{"compound": "Tl₂ReBr₂Cl₄", "space_group": "No. 139", "method": "r2SCAN+rVV10", "occupied Br 4p band centre relative to the VBM [eV]": -2.49, "Cl 3p PDOS per atom integrated over occupied states": 5.4, "occupied Cl 3p band centre relative to the VBM [eV]": -2.98}
{"compound": "CuMnO₃F", "space_group": "No. 74", "method": "r2SCAN+U", "crystallographic density D_x [g cm⁻³]": 5.38}